First-principles data

r²SCAN predicts that Si substituting for Ir at the coincidence interface of IrAl(110) with O-terminated α-quartz SiO2(0001) (one solute atom per 1.27 nm², matched at 10:6 surface cells, rotated by 0°, SiO2 strained by 1.4% and -0.6%) (remark: not checked against measurements; an idealized interface, with no sites tried inside the SiO2; the partner has distorted; the host has moments that may be an artifact) has a segregation energy from a substitutional site in bulk IrAl (negative if bound) (most stable site) of -6.11 eV.

r²SCAN gives Co substituting for Al at the Σ3 (111)[1-10] symmetric tilt grain boundary in IrAl with the CsCl structure (one solute atom per 0.62 nm²) (remark: not checked against measurements) a segregation energy from a substitutional site in bulk IrAl (negative if bound) (most stable site) of 0.40 eV.